Computed values

learned potential, on a structure that it relaxed and DFT didn't run on OsRe4TiN2 in P-6m2, (0001) slab finished: E_ads(H) from an ML potential on its own relaxed geometry without DFT relaxation = -1.14 eV, E_ads(O) from an ML potential on its own relaxed geometry without DFT relaxation = -2.27 eV, ΔΔE_ads(H − O) with both relaxation and energies from a machine-learning interatomic potential and no DFT relaxation = 1.13 eV
learned potential, on a structure that it relaxed and DFT didn't run on TiNb3S6 in P6322, (0001) surface finished: E_ads(H) from an ML potential on its own relaxed geometry without DFT relaxation = -0.35 eV, OH adsorption energy from a machine learning potential (structure relaxed with that potential, not DFT) = -2.26 eV, E_ads(H) − E_ads(OH) (ML potential energies and geometry, not DFT-relaxed) = 1.90 eV
learned potential, on a structure that it relaxed and DFT didn't run on Cu2Ni5 in C2/m, (001) slab finished: E_ads(H) from an ML potential on its own relaxed geometry without DFT relaxation = -0.39 eV, OH adsorption energy from a machine learning potential (structure relaxed with that potential, not DFT) = -0.15 eV, E_ads(H) − E_ads(OH) (ML potential energies and geometry, not DFT-relaxed) = -0.24 eV
learned potential, on a structure that it relaxed and DFT didn't run on PdHfMgLi in P4/nmm, (001) slab finished: E_ads(H) from an ML potential on its own relaxed geometry without DFT relaxation = -0.52 eV
learned potential, on a structure that it relaxed and DFT didn't run on MgNiSi in P4/nmm, (001) surface finished: E_ads(H) from an ML potential on its own relaxed geometry without DFT relaxation = -0.31 eV, CH3 adsorption energy from a machine learning potential (structure relaxed with that potential, not DFT) = 0.47 eV, E_ads(H) − E_ads(CH3) (ML potential energies and geometry, not DFT-relaxed) = -0.78 eV
learned potential, on a structure that it relaxed and DFT didn't run on Pd8NbTi in Amm2, (001) slab finished: E_ads(H) from an ML potential on its own relaxed geometry without DFT relaxation = -0.48 eV, OH adsorption energy from a machine learning potential (structure relaxed with that potential, not DFT) = 0.43 eV, E_ads(H) − E_ads(OH) (ML potential energies and geometry, not DFT-relaxed) = -0.92 eV
learned potential, on a structure that it relaxed and DFT didn't run on IrMgSi in Pnma, (101) slab finished: E_ads(H) from an ML potential on its own relaxed geometry without DFT relaxation = -0.74 eV, CH3 adsorption energy from a machine learning potential (structure relaxed with that potential, not DFT) = -0.15 eV, E_ads(H) − E_ads(CH3) (ML potential energies and geometry, not DFT-relaxed) = -0.59 eV
learned potential, on a structure that it relaxed and DFT didn't run on CoZrAs in Pnma, (010) slab finished: E_ads(H) from an ML potential on its own relaxed geometry without DFT relaxation = -1.23 eV, E_ads(N) from an ML potential on its own relaxed geometry without DFT relaxation = -2.08 eV, ΔΔE_ads(H − N) with both relaxation and energies from a machine-learning interatomic potential and no DFT relaxation = 0.85 eV
learned potential, on a structure that it relaxed and DFT didn't run on GaCu3 in P63/mmc, (10-10) slab finished: E_ads(H) from an ML potential on its own relaxed geometry without DFT relaxation = -0.13 eV, CH3 adsorption energy from a machine learning potential (structure relaxed with that potential, not DFT) = 0.90 eV, E_ads(H) − E_ads(CH3) (ML potential energies and geometry, not DFT-relaxed) = -1.04 eV
learned potential, on a structure that it relaxed and DFT didn't run on RhSb in Pnma, (011) slab finished: E_ads(H) from an ML potential on its own relaxed geometry without DFT relaxation = -0.02 eV, E_ads(O) from an ML potential on its own relaxed geometry without DFT relaxation = 1.68 eV, ΔΔE_ads(H − O) with both relaxation and energies from a machine-learning interatomic potential and no DFT relaxation = -1.70 eV
learned potential, on a structure that it relaxed and DFT didn't run on Zn4Cu5Ni2 in C2/m, (31-2) slab finished: E_ads(H) from an ML potential on its own relaxed geometry without DFT relaxation = -0.45 eV, CH3 adsorption energy from a machine learning potential (structure relaxed with that potential, not DFT) = 0.73 eV, E_ads(H) − E_ads(CH3) (ML potential energies and geometry, not DFT-relaxed) = -1.18 eV
learned potential, on a structure that it relaxed and DFT didn't run on SnRh in Pnma, (001) slab finished: E_ads(H) from an ML potential on its own relaxed geometry without DFT relaxation = -0.60 eV, E_ads(O) from an ML potential on its own relaxed geometry without DFT relaxation = 1.74 eV, ΔΔE_ads(H − O) with both relaxation and energies from a machine-learning interatomic potential and no DFT relaxation = -2.34 eV